Simulation summary

Crystal; Space group; System; Theory; Remark; Result
second transition state in the aqueous oxidation of the Si-Si bond of Si(OH)3-Si(OH)3 (a cluster model of silicon) by peracetic acid; -; "3 further explicit waters, etchant at 1 mol/L, multistep oxidation; at this point: Si-O forms, Si-Si breaks, O-O breaks and H transfer"; B3LYP-D4/C-PCM; -; "Si-Si distance (bond to the leaving group) 2.417 Å; magnitude of the imaginary frequency 370 cm-1"
gaseous GeOF; -; name: fluorooxogermanium; G0W0@ωB97X-D3(BJ)//ωB97X-D3(BJ); not checked against measurements; "binding energy of occupied level 7 (counted from the highest, with levels of like energy grouped) 15.5 eV; binding energy of occupied level 8 (counted from the highest, with levels of like energy grouped) 15.6 eV; binding energy of occupied level 9 (counted from the highest, with levels of like energy grouped) 18.0 eV; binding energy of occupied level 10 (counted from the highest, with levels of like energy grouped) 18.5 eV; binding energy of occupied level 11 (counted from the highest, with levels of like energy grouped) 28.4 eV; binding energy of occupied level 12 (counted from the highest, with levels of like energy grouped) 29.9 eV"
pre-reaction complex of the gas-phase oxidative addition RuCl4 + N2H4 → Ru(NH2)2Cl4; -; spin singlet; ωB97M-V//ωB97X-D3(BJ); "not checked against measurements; a ground state's spin is unsure; spin-contaminated"; enthalpy at 298 K relative to the separated reactants -125.7 kJ/mol
zinc-blende BP; -; Br_P; HSE06; -; "transition level above valence band (+2/+1) 0.93 eV; transition level below conduction band (+2/+1) 1.03 eV; transition level above valence band (+1/0) 1.47 eV; transition level below conduction band (+1/0) 0.50 eV"
R3m InGaZnO4 with 11.1% of the Ga atoms replaced by Sc (1.4×10²¹ cm⁻³); -; ordered uncharged dopants in a crystal with separate gallium and zinc layers, r2SCAN-optimized lattice of the undoped material, spin-orbit effects ignored; r²SCAN; not checked against measurements; dopant scattering potential for electrons (rms matrix element times cell volume, between states 0.73 Å⁻¹ apart and 1.51 eV from the band edge) 59 eV Å³
4H-SiC; -; As_Si–V_Si pair, hexagonal and quasi-cubic Si sites, net spin 3 μB at charge 0 and 2 μB at charge -1, metastable configuration at charge -1; DD-r2SCAN; "the same atoms are lower as another defect; the spin is unsure; such values missed their lab check"; "emission width at 0 K (electron capture at charge 0) 0.30 eV; emission width at 0 K (hole capture at charge -1) 0.38 eV"
amorphous indium-gallium oxide (3:1 In:Ga); -; "In atom (bonded to 5 O; 2.86 Å from the defect) at interstitial H (charge -1; as a hydroxyl; nearest metals Ga at 2.4 Å, In at 2.6 Å, In at 2.7 Å, In at 2.8 Å and In at 2.9 Å)"; LAK on r2SCAN geometries; "such values missed their lab check, which had only other elements; a learned potential made the glass; metals trap two of the electrons, and in HSE06 such forms are almost never as stable as charge +1; includes a lasting rearrangement of the glass"; quadrupole coupling C_Q of ¹¹⁵In 382 MHz
monoclinic HfO2; P21/c; Sc on Hf's site next to interstitial Cu, charge +1, spin 1/2, about C1 symmetry, nucleus: O with 1 Cu at 1.90 Å, 2 Hf at 2.10 to 2.17 Å and 1 Sc at 2.22 Å, 1.9 Å from the atom with the most spin; HSE06; -; net p spin on the atom (in its PAW sphere) 0.077 electrons